DFT results

A Br-on-F substitution (Br_{F}) in alpha-AlF3 was studied in DFT-r2SCAN, where its Bader charge on Br for defect charge state q = +3 equals 1.02 e, its Bader charge on Br for defect charge state q = +2 equals 0.48 e, its Bader charge on Br for defect charge state q = +1 equals -0.07 e and its Bader charge on Br for defect charge state q = 0 equals -0.75 e.

Within DFT-r2SCAN, Br on P's site in zinc-blende GaP (F-43m) is found to have a Bader charge on Br for defect charge state q = +2 of -0.55 e, a Bader charge on Br for defect charge state q = +1 of -0.57 e and a Bader charge on Br for defect charge state q = 0 of -0.57 e.